Relaxed structures from a DFT study of these cases:
- N on Si's site with added H near the interface of SiO2 on Si(001) (model 2)
- N on Si's site near the interface of SiO2 on Si(001) (model 2)

They can include metastable forms and reference structures, such as a clean host or a free molecule. Learned potentials proposed many of the starting structures, and made any amorphous part.

A periodic cell (H6NO84Si166, charge -1), relaxed in r2SCAN:
257
Lattice="12.1738 0 0 0 12.1738 0 0.0833 -0.0539 29.9199" pbc="T T T"
H 12.097 8.176 0.066
Si 9.046 6.937 0.213
Si 7.016 10.739 0.556
Si 4.094 5.244 0.669
O 7.831 7.922 0.671
Si 0.916 0.408 0.836
O 8.583 5.561 0.932
H 3.505 1.224 1.128
Si 10.045 3.005 1.114
O 3.849 6.793 1.066
Si 11.14 7.749 1.103
Si 4.891 1.75 1.23
Si 0.009 4.092 1.233
O 2.025 11.419 1.154
Si 10.892 11.639 1.277
O 2.962 9.095 1.894
Si 7.3 8.831 1.954
Si 6.128 0.045 2.228
Si 8.715 4.587 2.248
Si 1.116 2.33 2.319
Si 4.721 3.753 2.375
Si 3.521 7.646 2.424
Si 9.903 1.145 2.502
Si 12.036 6.064 2.477
Si 10.972 9.648 2.481
Si 2.491 10.56 2.469
Si 5.566 7.996 3.519
Si 6.718 4.263 3.551
Si 9.011 9.181 3.638
Si 4.333 11.489 3.633
Si 7.909 0.655 3.655
Si 2.943 3.003 3.695
Si 1.778 6.675 3.719
Si 10.254 5.456 3.835
Si 0.614 10.222 3.846
Si 11.628 1.807 3.898
Si 6.106 6.12 4.908
Si 3.658 1.159 4.995
Si 7.282 2.467 5.013
Si 4.922 9.709 5.037
Si 8.47 10.987 5.039
Si 2.372 4.836 5.066
Si 9.618 7.344 5.064
Si 10.949 3.652 5.177
Si 1.204 8.43 5.186
Si 0.024 12.102 5.16
Si 4.27 5.474 6.326
Si 1.877 0.558 6.444
Si 5.463 1.814 6.383
Si 9.087 3.03 6.444
Si 7.829 6.697 6.419
Si 3.085 9.093 6.427
Si 6.686 10.354 6.433
Si 10.306 11.537 6.436
Si 0.597 4.269 6.502
Si 11.482 7.885 6.452
Si 4.859 3.654 7.737
Si 6.064 -0.007 7.784
Si 9.696 1.194 7.795
Si 1.228 2.398 7.791
Si 8.471 4.869 7.78
Si 12.125 6.088 7.838
Si 3.661 7.267 7.765
Si 7.261 8.521 7.792
Si 10.919 9.721 7.808
Si 2.471 10.918 7.808
Si 11.555 1.777 9.132
Si 3.047 3.034 9.139
Si 6.662 4.25 9.149
Si 1.819 6.709 9.145
Si 0.609 10.322 9.139
Si 7.874 0.595 9.162
Si 10.291 5.462 9.162
Si 5.443 7.915 9.155
Si 9.092 9.104 9.153
Si 4.27 11.545 9.191
Si 3.649 1.209 10.531
Si 7.22 2.406 10.53
Si 10.903 3.601 10.466
Si 2.427 4.869 10.483
Si 6.087 6.105 10.492
Si 9.72 7.302 10.528
Si 1.22 8.528 10.54
Si 8.494 10.935 10.505
Si 12.173 12.131 10.518
Si 4.832 9.708 10.568
Si 9.082 2.967 11.831
Si 0.562 4.244 11.779
Si 4.269 5.498 11.837
Si 1.839 0.548 11.886
Si 7.891 6.735 11.876
Si 11.558 7.913 11.886
Si 6.674 10.367 11.876
Si 10.345 11.48 11.866
Si 5.399 1.859 11.975
Si 3.011 9.096 11.976
Si 1.214 2.436 13.116
Si 8.454 4.823 13.118
Si 9.68 1.11 13.187
Si 12.175 6.054 13.171
Si 4.811 3.765 13.32
Si 3.679 7.228 13.298
Si 7.347 8.607 13.255
Si 10.993 9.711 13.323
Si 5.996 12.147 13.274
Si 2.423 10.937 13.364
Si 11.569 1.748 14.408
Si 10.273 5.415 14.42
Si 7.85 0.514 14.586
Si 2.832 3.334 14.575
Si 6.713 4.348 14.615
Si 1.867 6.381 14.591
Si 5.54 7.942 14.571
Si 9.17 9.156 14.711
Si 0.629 10.267 14.771
Si 4.225 11.598 14.763
N 1.945 4.717 15.321
Si 10.92 3.559 15.709
Si 7.372 2.437 15.836
Si 3.587 1.465 15.932
Si 9.523 7.112 15.872
Si 12.161 0.106 15.985
Si 6.463 6.286 15.966
Si 1.268 8.263 16.01
Si 4.856 9.618 16.118
Si 8.503 10.989 16.138
O 8.03 6.684 16.514
Si 0.743 4.376 16.57
Si 4.35 6.135 16.887
Si 9.33 2.603 17.141
Si 11.618 7.193 17.114
Si 10.106 0.301 17.196
Si 5.528 2.033 17.188
Si 1.797 0.875 17.333
O 0.244 5.767 17.28
Si 3.313 8.204 17.326
Si 6.765 9.981 17.52
O 5.415 3.408 18.047
H 2.232 11.909 18.18
O 5.846 0.867 18.272
Si 1.542 3.034 18.311
Si 4.313 4.501 18.536
O 9.119 3.396 18.591
O 11.35 7.602 18.671
O 10.383 10.052 18.794
O 2.952 3.646 18.854
O 3.012 8.532 18.927
Si 5.997 11.606 18.983
Si 10.621 11.589 19.267
Si 7.304 8.477 19.387
O 0.465 3.19 19.538
O 8.881 8.04 19.515
Si 10.395 8.6 19.487
O 6.374 7.147 19.562
O 4.556 11.222 19.631
O 12.154 11.773 19.81
O 4.847 5.006 19.991
Si 8.956 3.179 20.186
O 7.028 11.715 20.234
O 8.043 1.884 20.456
Si 2.97 8.309 20.525
O 9.656 11.939 20.533
Si 5.418 6.369 20.623
H 7.001 9.295 20.582
O 2.422 0.041 20.785
O 10.397 2.876 20.841
O 11.108 8.824 20.919
Si 8.204 0.358 20.956
Si 11.996 2.915 20.987
O 8.276 4.432 20.964
O 4.15 7.307 21.025
O 1.493 7.816 20.978
Si 3.688 11.218 20.983
Si 0.839 0.049 21.114
O 3.173 9.723 21.276
O 0.379 1.52 21.57
Si 0.07 7.999 21.723
O 6.306 5.911 21.916
O 11.602 6.532 21.894
O 0.171 4.027 22.093
O 4.595 11.659 22.242
Si 7.358 4.731 22.277
O 0.627 11.213 22.337
H 8.077 0.252 22.413
O 6.631 3.345 22.731
Si 11.991 5.357 22.912
O 0.215 8.775 23.146
Si 0.066 10.336 23.548
O 8.25 5.191 23.562
O 4.966 1.557 23.731
O 1.126 5.826 23.719
Si 4.613 -0.01 23.767
O 10.7 10.783 23.794
O 10.823 5.217 24.003
Si 6.115 2.617 24.08
O 3.158 11.924 24.433
Si 9.417 4.761 24.603
O 9.522 3.149 24.749
O 5.715 11.401 24.659
O 8.205 10.62 24.779
O 7.304 1.826 24.862
O 0.945 10.594 24.893
O 5.477 3.741 25.04
O 3.221 5.221 24.996
O 5.598 6.348 24.95
O 6.309 8.875 24.958
Si 9.719 11.091 25.038
Si 1.637 5.41 25.177
O 9.644 0.526 25.279
Si 6.728 10.381 25.363
Si 8.807 1.9 25.471
Si 4.73 5.087 25.476
Si 2.385 11.012 25.51
O 0.963 3.98 25.594
Si 6.03 7.593 25.881
O 3.277 9.714 25.892
O 9.189 5.456 26.057
O 1.276 6.613 26.209
O 10.306 10.166 26.226
O 2.911 2.49 26.541
O 7.36 7.237 26.729
O 0.45 1.562 26.823
Si 1.369 2.922 26.76
O 4.831 7.901 26.922
O 2.171 11.784 26.915
O 8.742 2.233 27.05
O 6.679 10.52 26.997
O 4.719 5.136 27.096
H 3.61 2.628 27.189
Si 8.265 6.013 27.267
Si 3.714 8.997 27.287
O 12.013 8.5 27.503
Si 1.084 7.426 27.598
Si 11.126 9.874 27.575
Si 0.9 0.24 27.684
O 7.291 4.8 27.751
O 12.009 11.209 27.847
O 2.417 8.293 27.944
O 5.423 2.902 28.084
O 1.127 3.702 28.139
Si 5.755 4.497 28.143
O 5.507 0.283 28.271
O 4.413 10.048 28.317
Si 5.832 10.855 28.368
O 9.269 0.15 28.512
O 9.133 6.575 28.522
Si 8.859 1.718 28.56
O 0.905 6.279 28.746
O 10.003 9.789 28.766
Si 5.85 1.664 29.056
O 1.249 0.751 29.185
O 7.442 1.815 29.327
Si 1.294 4.784 29.307
O 9.863 2.645 29.42
O 5.469 5.125 29.597
Si 9.383 11.088 29.597
O 2.866 4.715 29.757

A periodic cell (H6NO84Si166, charge +1), relaxed in r2SCAN:
257
Lattice="12.1738 0 0 0 12.1738 0 0.0833 -0.0539 29.9199" pbc="T T T"
H 12.113 8.181 0.07
Si 9.052 6.946 0.211
Si 7.018 10.746 0.548
Si 4.1 5.251 0.667
O 7.839 7.933 0.672
Si 0.921 0.411 0.827
O 8.587 5.575 0.939
H 3.508 1.226 1.139
Si 10.05 3.012 1.101
O 3.858 6.8 1.071
Si 11.148 7.755 1.098
Si 4.894 1.754 1.228
Si 0.015 4.099 1.222
O 2.029 11.424 1.158
Si 10.896 11.645 1.27
Si 7.303 8.842 1.948
O 2.965 9.099 1.903
Si 6.134 0.05 2.223
Si 8.719 4.591 2.242
Si 1.117 2.336 2.31
Si 4.723 3.757 2.373
Si 3.526 7.65 2.425
Si 9.907 1.152 2.495
Si 12.038 6.068 2.472
Si 10.977 9.655 2.476
Si 2.496 10.565 2.469
Si 6.721 4.265 3.546
Si 5.573 8.001 3.518
Si 7.915 0.658 3.649
Si 9.016 9.187 3.634
Si 4.341 11.494 3.629
Si 2.944 3.006 3.689
Si 1.779 6.677 3.715
Si 10.259 5.459 3.833
Si 0.616 10.226 3.845
Si 11.632 1.812 3.891
Si 6.11 6.123 4.903
Si 3.66 1.162 4.989
Si 7.285 2.468 5.009
Si 4.927 9.713 5.034
Si 8.477 10.991 5.035
Si 2.374 4.838 5.061
Si 9.623 7.35 5.06
Si 10.952 3.654 5.173
Si 1.207 8.433 5.182
Si 0.027 12.107 5.154
Si 4.274 5.476 6.317
Si 1.879 0.561 6.438
Si 5.465 1.814 6.376
Si 9.091 3.03 6.44
Si 7.835 6.7 6.413
Si 11.486 7.89 6.45
Si 3.089 9.095 6.42
Si 6.693 10.357 6.428
Si 10.311 11.539 6.435
Si 0.6 4.271 6.498
Si 4.862 3.655 7.727
Si 6.067 -0.007 7.779
Si 9.698 1.194 7.792
Si 1.228 2.4 7.785
Si 8.475 4.871 7.773
Si 12.127 6.091 7.833
Si 3.665 7.268 7.756
Si 7.269 8.524 7.787
Si 10.929 9.726 7.813
Si 2.473 10.92 7.801
Si 11.559 1.775 9.127
Si 3.051 3.034 9.127
Si 6.665 4.247 9.137
Si 1.823 6.712 9.135
Si 5.447 7.917 9.144
Si 0.62 10.331 9.147
Si 7.876 0.592 9.158
Si 10.293 5.462 9.159
Si 9.098 9.105 9.152
Si 4.269 11.545 9.182
Si 3.649 1.211 10.52
Si 7.225 2.407 10.519
Si 10.902 3.598 10.459
Si 2.427 4.869 10.468
Si 6.09 6.104 10.476
Si 9.729 7.303 10.527
Si 1.229 8.524 10.54
Si 8.503 10.936 10.505
Si 12.183 12.144 10.527
Si 4.837 9.708 10.559
Si 9.086 2.956 11.827
Si 0.568 4.235 11.767
Si 4.273 5.492 11.818
Si 1.852 0.571 11.897
Si 7.889 6.728 11.868
Si 11.567 7.916 11.889
Si 6.671 10.371 11.868
Si 10.352 11.486 11.865
Si 5.407 1.842 11.955
Si 3.017 9.115 11.975
Si 1.215 2.457 13.141
Si 8.451 4.818 13.106
Si 9.686 1.111 13.193
Si 12.149 6.028 13.158
Si 7.348 8.605 13.236
Si 4.8 3.743 13.284
Si 3.654 7.218 13.27
Si 10.989 9.712 13.319
Si 6.006 12.148 13.274
Si 2.422 10.949 13.364
Si 11.577 1.743 14.418
Si 10.266 5.396 14.431
Si 7.861 0.506 14.585
Si 2.864 3.343 14.596
Si 6.711 4.283 14.591
Si 1.835 6.397 14.564
Si 5.514 7.974 14.56
Si 9.159 9.163 14.708
Si 0.621 10.29 14.763
Si 4.222 11.618 14.753
N 2.124 4.807 15.44
Si 10.98 3.569 15.719
Si 9.51 7.111 15.848
Si 7.413 2.42 15.856
Si 6.486 6.27 15.851
Si 12.161 0.105 16.001
Si 3.599 1.465 15.952
Si 1.221 8.268 15.979
Si 4.871 9.665 16.115
Si 8.514 10.991 16.144
O 7.993 6.677 16.47
Si 0.811 4.413 16.609
Si 11.587 7.191 17.138
Si 10.118 0.284 17.227
Si 5.56 2.008 17.195
Si 9.381 2.604 17.168
Si 4.526 6.272 17.222
Si 1.799 0.868 17.344
O 0.253 5.788 17.305
Si 3.252 8.307 17.308
Si 6.769 9.998 17.52
O 5.421 3.408 18.03
H 2.244 11.909 18.194
O 5.87 0.87 18.304
Si 1.523 3.011 18.344
O 9.124 3.395 18.602
Si 4.329 4.41 18.658
O 11.269 7.601 18.674
O 2.949 3.61 18.887
O 2.995 8.516 18.918
O 10.258 10.029 18.853
Si 6.011 11.603 19.015
Si 7.216 8.428 19.348
Si 10.6 11.556 19.306
O 6.221 7.098 19.418
O 8.784 7.979 19.512
Si 10.298 8.564 19.521
O 0.448 3.182 19.554
O 4.565 11.216 19.633
O 12.15 11.69 19.801
O 4.86 4.932 20.087
Si 8.945 3.177 20.203
O 7.065 11.678 20.242
O 8.022 1.883 20.45
Si 2.933 8.307 20.533
Si 5.392 6.355 20.645
H 6.851 9.185 20.565
O 9.672 11.978 20.571
O 2.411 0.008 20.76
O 10.383 2.868 20.856
O 1.438 7.861 20.944
O 11.014 8.762 20.947
Si 8.205 0.368 20.984
Si 11.981 2.884 21.013
O 8.264 4.44 20.955
O 4.093 7.259 20.998
Si 3.693 11.214 20.992
Si 0.83 -0.006 21.107
O 3.206 9.705 21.27
O 0.352 1.466 21.539
Si 12.196 7.973 21.733
O 6.365 5.991 21.885
O 11.624 6.477 21.866
O 0.177 3.977 22.123
O 4.596 11.671 22.238
Si 7.373 4.764 22.286
O 0.637 11.154 22.322
H 8.058 0.273 22.437
O 6.596 3.407 22.727
Si 12.009 5.328 22.922
O 0.173 8.745 23.15
O 8.277 5.213 23.554
Si 12.233 10.312 23.558
O 4.971 1.572 23.707
O 1.148 5.816 23.704
Si 4.616 0.005 23.771
O 10.704 10.792 23.79
O 10.839 5.223 24.01
Si 6.109 2.639 24.076
O 3.157 11.931 24.422
Si 9.432 4.772 24.614
O 5.721 11.415 24.649
O 9.528 3.161 24.747
O 7.314 1.845 24.824
O 8.207 10.629 24.77
O 5.614 6.349 24.949
O 6.311 8.883 24.949
O 0.958 10.57 24.883
O 3.232 5.237 24.998
Si 9.72 11.101 25.037
O 5.476 3.744 25.055
Si 1.647 5.416 25.177
O 9.644 0.537 25.268
Si 6.731 10.389 25.358
Si 8.806 1.91 25.463
Si 4.737 5.098 25.489
Si 2.394 11.011 25.504
O 0.972 3.985 25.588
Si 6.041 7.601 25.878
O 3.297 9.722 25.882
O 9.198 5.469 26.06
O 1.271 6.623 26.195
O 10.309 10.175 26.222
O 2.921 2.493 26.527
O 7.372 7.252 26.725
O 0.457 1.567 26.818
Si 1.38 2.925 26.753
O 4.84 7.905 26.916
O 2.17 11.784 26.904
O 8.723 2.234 27.041
O 6.68 10.53 26.99
O 4.724 5.15 27.106
H 3.618 2.624 27.179
Si 8.271 6.026 27.269
Si 3.722 9 27.279
O 12.015 8.506 27.499
Si 1.086 7.434 27.588
Si 11.13 9.88 27.572
Si 0.903 0.244 27.677
O 7.298 4.813 27.752
O 12.011 11.216 27.845
O 2.42 8.298 27.929
O 5.431 2.912 28.086
O 1.143 3.706 28.133
Si 5.764 4.507 28.148
O 5.505 0.29 28.269
O 4.416 10.05 28.314
Si 5.831 10.862 28.36
O 9.273 0.156 28.506
O 9.14 6.585 28.524
Si 8.856 1.722 28.553
O 0.912 6.285 28.737
O 10.006 9.794 28.764
Si 5.854 1.67 29.052
O 1.258 0.753 29.18
O 7.445 1.814 29.331
Si 1.303 4.792 29.296
O 9.863 2.651 29.411
O 5.48 5.128 29.606
Si 9.385 11.094 29.588
O 2.871 4.724 29.76

A periodic cell (H6NO84Si166, net moment 1 μB), relaxed in r2SCAN:
257
Lattice="12.1738 0 0 0 12.1738 0 0.0833 -0.0539 29.9199" pbc="T T T"
H 12.101 8.176 0.071
Si 9.046 6.938 0.216
Si 7.016 10.739 0.555
Si 4.094 5.243 0.669
O 7.832 7.924 0.673
Si 0.915 0.407 0.835
O 8.582 5.565 0.939
H 3.505 1.222 1.134
Si 10.046 3.005 1.111
O 3.848 6.792 1.069
Si 11.141 7.749 1.104
Si 4.891 1.749 1.231
Si 0.01 4.093 1.232
O 2.025 11.419 1.157
Si 10.892 11.639 1.278
O 2.96 9.094 1.899
Si 7.299 8.833 1.953
Si 6.129 0.045 2.228
Si 8.715 4.585 2.248
Si 1.114 2.33 2.318
Si 4.72 3.752 2.376
Si 3.519 7.644 2.425
Si 9.902 1.145 2.502
Si 12.035 6.064 2.477
Si 10.972 9.649 2.482
Si 2.491 10.56 2.47
Si 5.566 7.995 3.519
Si 6.716 4.261 3.551
Si 9.01 9.181 3.639
Si 4.334 11.489 3.632
Si 7.91 0.654 3.655
Si 2.941 3.001 3.694
Si 1.776 6.673 3.719
Si 10.253 5.455 3.837
Si 0.613 10.221 3.847
Si 11.628 1.807 3.897
Si 6.104 6.118 4.907
Si 3.656 1.157 4.994
Si 7.28 2.464 5.013
Si 4.92 9.707 5.036
Si 8.47 10.985 5.039
Si 2.37 4.834 5.065
Si 9.617 7.344 5.064
Si 10.948 3.651 5.177
Si 1.203 8.428 5.186
Si 0.023 12.101 5.159
Si 4.269 5.473 6.323
Si 1.875 0.557 6.442
Si 5.46 1.81 6.382
Si 9.085 3.027 6.444
Si 7.828 6.696 6.417
Si 3.084 9.091 6.425
Si 6.685 10.352 6.431
Si 10.306 11.534 6.437
Si 0.596 4.268 6.502
Si 11.482 7.885 6.452
Si 4.857 3.651 7.733
Si 6.061 -0.012 7.783
Si 9.694 1.19 7.793
Si 1.225 2.395 7.789
Si 8.47 4.867 7.777
Si 12.123 6.087 7.836
Si 3.659 7.265 7.762
Si 7.261 8.52 7.79
Si 10.921 9.719 7.811
Si 2.468 10.916 7.806
Si 11.553 1.772 9.129
Si 3.045 3.031 9.134
Si 6.66 4.245 9.144
Si 1.817 6.707 9.141
Si 0.612 10.323 9.145
Si 7.871 0.591 9.159
Si 10.289 5.46 9.16
Si 5.441 7.913 9.151
Si 9.091 9.103 9.151
Si 4.265 11.541 9.189
Si 3.645 1.206 10.527
Si 7.218 2.404 10.525
Si 10.897 3.595 10.46
Si 2.422 4.866 10.476
Si 6.085 6.102 10.485
Si 9.719 7.301 10.524
Si 1.222 8.522 10.542
Si 8.495 10.933 10.504
Si 12.173 12.133 10.523
Si 4.83 9.703 10.569
Si 9.08 2.958 11.828
Si 0.559 4.234 11.771
Si 4.266 5.492 11.827
Si 1.84 0.555 11.891
Si 7.887 6.731 11.87
Si 11.555 7.916 11.883
Si 6.671 10.369 11.872
Si 10.343 11.481 11.866
Si 5.399 1.846 11.966
Si 3.01 9.101 11.984
Si 1.209 2.441 13.127
Si 8.453 4.82 13.108
Si 9.68 1.109 13.191
Si 12.148 6.04 13.153
Si 7.349 8.607 13.244
Si 4.8 3.75 13.3
Si 3.664 7.217 13.289
Si 10.986 9.711 13.322
Si 6 12.146 13.277
Si 2.419 10.943 13.368
Si 11.569 1.744 14.415
Si 10.264 5.403 14.428
Si 7.854 0.51 14.589
Si 2.837 3.337 14.582
Si 6.712 4.309 14.593
Si 1.828 6.382 14.566
Si 5.53 7.973 14.558
Si 9.163 9.159 14.713
Si 0.619 10.279 14.768
Si 4.221 11.609 14.761
N 2.03 4.762 15.379
Si 10.951 3.564 15.718
Si 7.391 2.429 15.849
Si 3.589 1.467 15.944
Si 6.471 6.277 15.891
Si 9.509 7.109 15.864
Si 12.157 0.106 15.996
Si 1.227 8.262 15.991
Si 4.858 9.647 16.118
Si 8.504 10.989 16.147
O 7.998 6.679 16.486
Si 0.777 4.394 16.591
Si 4.459 6.219 17.102
Si 11.594 7.188 17.13
Si 10.108 0.296 17.215
Si 5.542 2.018 17.191
Si 9.353 2.608 17.157
Si 1.796 0.872 17.342
O 0.249 5.778 17.295
Si 3.263 8.269 17.306
Si 6.766 9.984 17.529
O 5.418 3.402 18.046
H 2.237 11.907 18.187
O 5.86 0.863 18.283
Si 1.534 3.025 18.331
O 9.121 3.404 18.598
Si 4.325 4.449 18.616
O 11.318 7.606 18.677
O 10.331 10.046 18.823
O 2.951 3.628 18.883
O 3.005 8.523 18.918
Si 6.004 11.604 19.002
Si 10.613 11.579 19.29
Si 7.272 8.457 19.39
O 0.454 3.186 19.546
O 6.326 7.124 19.528
O 8.846 8.016 19.523
Si 10.359 8.589 19.509
O 4.559 11.224 19.636
O 12.154 11.741 19.809
O 4.864 4.966 20.053
Si 8.95 3.185 20.196
O 7.046 11.702 20.241
O 8.035 1.887 20.449
Si 2.955 8.307 20.526
H 6.948 9.261 20.588
O 9.664 11.959 20.555
Si 5.414 6.361 20.651
O 2.417 0.03 20.778
O 10.389 2.881 20.852
O 11.075 8.803 20.936
Si 8.205 0.368 20.971
Si 11.988 2.905 21.002
O 8.266 4.439 20.965
O 4.126 7.285 21.011
O 1.471 7.832 20.96
Si 3.69 11.218 20.991
Si 0.835 0.028 21.116
O 3.186 9.715 21.269
O 0.365 1.5 21.56
Si 12.228 7.989 21.732
O 6.329 5.944 21.928
O 11.612 6.511 21.888
O 0.178 4.009 22.106
O 4.595 11.661 22.245
Si 7.366 4.742 22.293
O 0.632 11.191 22.335
H 8.068 0.272 22.426
O 6.62 3.364 22.733
Si 12.001 5.346 22.921
O 0.208 8.763 23.15
O 8.265 5.193 23.568
Si 0.066 10.326 23.557
O 4.969 1.56 23.727
O 1.137 5.823 23.717
Si 4.615 -0.007 23.775
O 10.703 10.782 23.796
O 10.832 5.216 24.01
Si 6.116 2.622 24.084
O 3.159 11.924 24.434
Si 9.429 4.759 24.616
O 5.719 11.403 24.657
O 7.313 1.828 24.849
O 9.531 3.148 24.754
O 8.207 10.62 24.778
O 0.951 10.585 24.894
O 3.228 5.219 24.997
O 5.604 6.346 24.953
O 6.311 8.875 24.958
Si 9.721 11.09 25.042
O 5.483 3.74 25.051
Si 1.644 5.409 25.181
O 9.647 0.525 25.281
Si 6.731 10.381 25.364
Si 8.81 1.899 25.473
Si 4.735 5.088 25.485
Si 2.391 11.01 25.514
O 0.968 3.979 25.593
Si 6.036 7.593 25.883
O 3.285 9.714 25.893
O 9.198 5.455 26.066
O 1.28 6.613 26.209
O 10.308 10.163 26.227
O 2.915 2.491 26.541
O 7.369 7.239 26.727
O 0.453 1.561 26.822
Si 1.373 2.921 26.76
O 4.838 7.9 26.924
O 2.172 11.782 26.916
O 6.681 10.521 26.997
O 8.734 2.23 27.05
O 4.721 5.139 27.103
H 3.612 2.624 27.193
Si 8.27 6.014 27.272
Si 3.719 8.995 27.288
O 12.017 8.499 27.505
Si 1.088 7.426 27.599
Si 11.129 9.872 27.577
Si 0.9 0.24 27.684
O 7.294 4.803 27.755
O 12.01 11.209 27.848
O 2.421 8.291 27.944
O 5.426 2.905 28.088
O 1.127 3.702 28.139
Si 5.759 4.499 28.148
O 5.507 0.284 28.272
O 4.416 10.046 28.32
Si 5.833 10.856 28.368
O 9.27 0.149 28.512
O 9.136 6.577 28.527
Si 8.857 1.716 28.561
O 0.909 6.279 28.747
O 10.005 9.788 28.768
Si 5.852 1.664 29.056
O 1.25 0.751 29.186
O 7.443 1.812 29.333
Si 1.296 4.784 29.305
O 9.863 2.644 29.42
O 5.473 5.125 29.604
Si 9.384 11.087 29.596
O 2.867 4.712 29.759
